Computed values

Ir$_3$InAl$_2$ (space group P4/mmm, no. 123) by r2SCAN -> bulk resistivity at room temperature 5 μΩ·cm
MgHg3SeTe2S (space group Pm), on the lattice of MgCd3SeTe2S by HISS -> calculated lowest direct bandgap 0.395 eV
Rh$_4$CuAl$_5$ (space group P-6m2, no. 187), constrained to the Ag$_4$CuAl$_5$ lattice by r2SCAN -> mean nearest-neighbour distance 2.684 Å, average Rh-site bond length (12 nearest neighbors) 2.784 Å
V$_3$Co$_4$Zn (space group R-3m, no. 166) by r2SCAN+rVV10 -> atomic volume 12 Å^3/atom
BaCaNi (space group P21/m), +1% uniaxial strain along [100] by PBEsol -> ΔE vs. the undeformed cell 0.198 meV atom⁻¹, stress along the uniaxial loading direction (positive for tension) 0.182 GPa
Ca$_2$NiN$_2$ (space group I4/mmm, no. 139) by r2SCAN -> magnetization M 0.0 μ_B/atom
antifluorite disodium sulfide by PET-OMAD-S (machine-learned potential) (remark: without LO-TO splitting) -> top zone-centre optical mode 199 1/cm
TiNbSi$_2$ (space group Immm, no. 71), constrained to the TiVSi$_2$ lattice by PBEsol -> electron MFP at 300 K 5.423 nm
Ba$_2$LaSbO$_6$ (space group Fm-3m, no. 225), constrained to the Ba$_2$HoSbO$_6$ lattice by HSE06+BSE -> n(589 nm) with excitonic effects 2.059
Ti$_3$Zr (space group P-6m2, no. 187) by PBEsol -> density 5.369 g/cm³, mean nearest-neighbour distance 2.856 Å, a 2.966 Å, c lattice constant 9.534 Å, average Ti-site bond length (12 nearest neighbors) 2.931 Å
SrCaPb$_2$TeS$_3$ (space group Pm, no. 6) by HSE06 -> calculated bandgap energy 2.2 eV
In4P3Sb (space group R3m) by HSE06 (remark: without LO-TO splitting) -> top zone-centre optical mode 329 1/cm